Simulation summary

formula & space group & case & functional & remark & result \\
\hline
a-InGaZnO$_4$ at a low density of 5.53 g/cm³ & - & In atom (bonded to 5 O; 3.71 Å from the defect) at an O vacancy holding two H (charge +2; as one H on metal and a hydroxyl; the missing O was bonded to 4 In; nearest metals In at 2.3 Å, In at 2.3 Å, In at 2.3 Å, In at 2.6 Å and Ga at 3.6 Å) & r2SCAN & such values missed their lab check, which had only other elements; a learned potential made the glass & ¹¹⁵In C_Q 225 MHz; quadrupole asymmetry parameter η 0.51 \\
a-SiO$_2$ with 4.1 surface OH sites per nm² & - & loss peak (mostly the O-H stretch of OH bonded to Si) in the infrared difference spectrum (after less before, reacting groups only, field normal to the surface, 20 cm-1 line width) of the step O-H* + SiMe3(OEt) → O-SiMe3* + EtOH, 1.5 nm² cell & r2SCAN+rVV10 & such values missed their lab check in r2SCAN+rVV10; one small patch, and a learned potential made the glass; the product may have lower forms & harmonic frequency ω 3831 1/cm \\
ordered Hf$_{0.5}$Zr$_{0.5}$O$_2$ & P$\bar{1}$, No. 2 & In substitutional on Hf, an ordered alloy & r2SCAN with HSE06 band edges + a polaron self-interaction correction & a charge may not be stable; this method missed its lab check on levels & ZPL energy for electron capture by the 0 charge state 4.60 eV; lattice reorganization energy λ (e⁻ capture, initial q = 0) 1.07 eV; mean phonon energy of the q → q − 1 electron-capture transition with q = 0 52 meV; lower-bound estimate of the Huang–Rhys parameter S for electron trapping in charge state 0 20.6; classical electron capture barrier ΔE$_b$ (initial charge 0) 2.93 eV; FWHM at 300 K of the luminescence from electron capture by a centre of charge 0 0.63 eV \\
SiH2 adsorbed on Co/Si-terminated CoSi(100) precovered with 12.8 Si per nm² & - & 1.17 nm² cell & rev-vdW-DF2 & - & shortest bond from adsorbate Si to surface Si 2.32 Å; longest intra-adsorbate Si-H bond length 1.50 Å \\
C$_2$H$_5$(ads) → C$_2$H$_4$(ads) + H(ads) on Si-terminated NiSi$_2$(111) & - & - & rev-vdW-DF2 & not checked against measurements & surface reaction energy ΔE, each adsorbate in its own cell 0.57 eV \\
wet-chemical oxidation of SiGe by aqueous H$_2$O$_2$ as modeled at the Si-Si bond of the SiH$_2$(OH)-Si(SiH$_3$)$_2$GeH$_3$ cluster & - & 3 further explicit waters, etchant at 1 mol/L, multistep oxidation & PBE0-D3(BJ)/SMD//B3LYP-D4 & this method missed its lab check; the change with temperature is unreliable & log₁₀(k$_{TST}$/s⁻¹) per bond (80 °C, [etchant] = 1 M) 0.4 \\
Ni(CH3N(CH3)CH2CHN(CH3)CH3)Cl2 adsorbed on Ni(111) & - & - & r2SCAN+rVV10//rev-vdW-DF2 & the same calculation in rev-vdW-DF2 missed its lab check; some starts fell apart, so it may be short-lived & formation energy E$_f$ with respect to solid nickel and gaseous CH$_4$, NH$_3$, HCl and H$_2$ 3.07 eV \\
Cu at the fcc Al Σ9 (221)[1$\bar{1}$0] symmetric tilt GB & - & one solute atom per 0.96 nm² & r2SCAN & not checked against measurements & energy change on moving the solute from a substitutional site in bulk Al to its most stable site on either fracture surface -0.12 eV \\